- CHNH on Al/Ni-terminated NiAl(110): rev-vdW-DF2 adsorbate N–H bond length 1.03 angstrom
- bare Mo(110) versus α-cristobalite SiO2(101) with 4.9 Si-H per nm², initial uptake of MoCl5 after the inhibitor (dimethylamino)trimethylsilane (100 Pa; a layer with a one-molecule gap in each cell wherever it stays), 10 Pa precursor partial pressure: transition-state theory on rev-vdW-DF2//r²SCAN+rVV10 (no better than guessing on published processes) (remark: this method missed its lab check on sticking probabilities; first steps on ideal surfaces, not a film's selectivity; the limits are for a further step that takes 1 s or no time; this approach missed its lab check on selectivity; uptake on Mo(110) may be too high) lower limit of log10 of the uptake rate on Mo(110) over that on H-terminated cristobalite (250 °C) 10, lower limit of log10 of the uptake rate on Mo(110) over that on H-terminated cristobalite (400 °C) 8.8, lower limit of log10 of the uptake rate on Mo(110) over that on H-terminated cristobalite (550 °C) 8, upper limit of log10 of the uptake rate on Mo(110) over that on H-terminated cristobalite (250 °C) 14.5, upper limit of log10 of the uptake rate on Mo(110) over that on H-terminated cristobalite (400 °C) 12.3, upper limit of log10 of the uptake rate on Mo(110) over that on H-terminated cristobalite (550 °C) 10.9
- the gas-phase dissociative electron attachment e⁻ + TiCl(NH2)2 → TiCl(NH2) + NH2⁻: CCSD(T)//ωB97X-D3(BJ) (remark: not checked against measurements) thermodynamic threshold (T = 0 K) 3.46 eV
- the gas-phase reaction Ti(NMe2)2(OH)2 → Ti(NMe2)2(OH) + OH: a collision-limit estimate on ωB97M(2)//PBE0-D3(BJ) (remark: not checked against measurements) common logarithm of an upper bound on the high-pressure-limit rate constant in s⁻¹ at 200 °C -33.9, common logarithm of an upper bound on the high-pressure-limit rate constant in s⁻¹ at 300 °C -24.8, common logarithm of an upper bound on the high-pressure-limit rate constant in s⁻¹ at 400 °C -18.5
- gaseous ZrI, name: zirconium monoiodide: ωB97M-V//ωB97X-D3(BJ) (remark: not checked against measurements; probably a little low, as the bonds to iodine come out too short) vertical electron detachment energy of the anion 1.25 eV
- otherwise H-saturated Si(110) surface, band of the Si-H stretch of SiH bonded to three Si (one mode per cell) at the reacting site after the step NH3(g) → NH2* + H* (at two bonded surface atoms (bare Si and bare Si)), 1.3 nm² per periodic cell: PBEsol (remark: not checked against measurements; the product may have lower forms) infrared intensity I⊥ (per cell, field perpendicular to the surface plane) 7.1 km/mol
- adsorbed CH3NHCH2 on Ru(10-11): rev-vdW-DF2 d(C_ads–Ru_surf), shortest 2.17 angstrom, d(H_ads–Ru_surf), shortest 2.01 angstrom, d(N_ads–Ru_surf), shortest 2.14 angstrom, longest C-H bond length in the adsorbate 1.15 angstrom, adsorbate C–N bond length 1.48 angstrom, adsorbate N–H bond length 1.03 angstrom
- clean Ir(111) slab, etch step CF4(g) → CF3 (on 1 Ir) + F (on 1 Ir) (CF4 breaking its C-F bond), 1.02 nm² slab cell: transition-state theory on rev-vdW-DF2//r²SCAN+rVV10 (remark: not checked against measurements) log10 r (r in s⁻¹ per free site) from the gas phase at 1 Torr, 25 °C -28.7, log10 r (r in s⁻¹ per free site) from the gas phase at 1 Torr, 250 °C -14.5, log10 r (r in s⁻¹ per free site) from the gas phase at 1 Torr, 600 °C -6.6, common logarithm of the elementary-step rate constant in s⁻¹ at 25 °C, referenced to the adsorbed state -20.8
- reaction chain-C6* → 2 CCC* on Si-terminated C54-TiSi2(111), chain-C6: a chain of bare carbon atoms: RPBE//rev-vdW-DF2 (remark: the surface itself rearranges; a much lower path may exist) Ea from the adsorbed reactant 1.81 eV
- α-cristobalite SiO2 (101) with silanol number αOH = 4.9 nm⁻² (single silanols), Al atom (bonded to 3 Br, and to O of the surface) of intact adsorbed AlBr3, coverage = 0.61/nm2: HSE06 ΔSCF on r²SCAN+rVV10 geometries (remark: its lab check passed, but had no case like this; its calibration, in a metal, may not carry over) Al 2p3/2 BE (vs. E_vac of the adsorbate-free surface, one-point calibration to experiment) 80.91 eV
- cleavage of the ZrO–H bond in gas-phase Zr(O)H: r²SCAN-D4//ωB97X-D3(BJ) (remark: not checked against measurements; a ground state's spin is unsure) BDE at 0 K 2.81 eV
- reaction Mo(CH2CHCH2)Cp(CO)* → Mo(CH2CHCH2)(Cp)* + CO* on Mo(321): harmonic transition-state theory on optB88-vdW//rev-vdW-DF2 (remark: the same calculation in rev-vdW-DF2 missed its lab check on barriers; the barrier may be too low, as DFT didn't follow the whole path) decadic logarithm of the forward rate coefficient in s⁻¹ at 200 °C 6.4, decadic logarithm of the forward rate coefficient in s⁻¹ at 300 °C 7.6, decadic logarithm of the forward rate coefficient in s⁻¹ at 400 °C 8.5, log10 of the reverse reaction rate per site in s⁻¹ at unit coverages and 300 °C 6.6